PBEsol predicts that SrP2PtO6 (space group R-3m) (remark: doubtful) has an effective mass of electrons of 0.88 m_0.
r²SCAN gives KLiCrO4 (space group I-4) (+2% biaxial strain in the (001) plane) an effective mass of electrons of 4.37 m_0.
PBEsol gives Sn2HgZnS4 (space group Cm) an effective mass of electrons of 0.17 m_0.
GLLB-SC predicts that Mg3Cd3S4Se2 (space group P3m1) (+3% biaxial strain in the (0001) plane, other dimensions held) has an effective mass of electrons of 0.22 m_0.
r²SCAN predicts that Ga2Al2AsSb3 (space group C2) has an effective mass of electrons of 0.16 m_0.
PBEsol gives BiS2 (space group C2/m) (at 2 GPa) an effective mass of electrons of 0.31 m_0.
SCAN+rVV10 gives C5N4 (space group R3c) (remark: doubtful: the result may owe much to the strain of another method's geometry) an effective mass of electrons of 2.90 m_0.
GAM gives MgBr2 (space group I-42d) an effective mass of electrons of 0.37 m_0.
revTPSS predicts that NaLaSi2O6 (space group P4/mmm) has an effective mass of electrons of 0.36 m_0.
Experiment gives TiS2 (C6, P-3m1) an electron mass of 1.5 m_e (single crystal, 9e+20 carriers per cm³, 298 K, n-type, Ti-rich). SCAN predicts that TiS2 (space group P63mc) (remark: doubtful: the gap is so narrow that the bands may be inverted) has an effective mass of electrons of 0.81 m_0.
r2SCAN+rVV10 predicts that C14H8Se2 (space group Pbca) (at 1 GPa) has an effective mass of electrons of 1.96 m_0.
PBEsol gives Pd2PtHg2O8 (space group C2/m) an effective mass of electrons of 1.20 m_0.
LDA predicts that C9H7N3OTe (space group P-1) (remark: doubtful) has an effective mass of electrons of 4.33 m_0.
rev-vdW-DF2 predicts that Ba2TeSeS2 (space group Pm) (remark: doubtful: the gap is so narrow that the bands may be inverted) has an effective mass of electrons of 0.49 m_0.
PBEsol predicts that BeZnSi2As4 (space group I-42m) has an effective mass of electrons of 0.16 m_0.
WC gives Rb4NaLiB2P4 (space group Cm) an effective mass of electrons of 0.62 m_0.
PBEsol predicts that Ga2AlPAs2 (space group P3m1) has an effective mass of electrons of 0.10 m_0.
GLLB-SC gives Ba2CdN2 (space group I4/mmm) (-0.5% uniaxial strain along [110]) (remark: doubtful) an effective mass of electrons of 0.69 m_0.
r²SCAN predicts that Pb4CdS4Te (space group I4/m) (-0.5% uniaxial strain along [100]) has an effective mass of electrons of 0.23 m_0.
vdW-DF-cx gives NaLi2Y3S6 (space group C2/m) (remark: doubtful) an effective mass of electrons of 0.48 m_0.
HSE06+D3(BJ) gives CH2ClI (space group Pna21) (-0.5% biaxial strain in the (001) plane) an effective mass of electrons of 1.26 m_0.
r²SCAN predicts that BeZn4Se4Te (space group R3m) has an effective mass of electrons of 0.14 m_0.
SOGGA11 predicts that C4H4O2 (space group P21) (at 2 GPa) has an effective mass of electrons of 2.24 m_0.
PBEsol gives Bi2WO6 (space group C2/m) (-1% biaxial strain in the (100) plane) an effective mass of electrons of 2.04 m_0.